Simulation summary

The (11-20) facet of rhombohedral Zn4TeSe3 (R3m) was studied in band alignment in G0W0 (on r2SCAN's bands), where its ionization energy (G0W0) equals 6.07 eV, its electron affinity from one-shot GW equals 4.25 eV, its G0W0 driving force for photocatalytic hydrogen evolution at pH 7 equals -0.22 eV, its hole driving force for water oxidation (G0W0, pH 7) equals 0.81 eV and its min(HER margin, OER margin) at pH = 7 (G0W0, lowest-energy facet) equals -0.22 eV.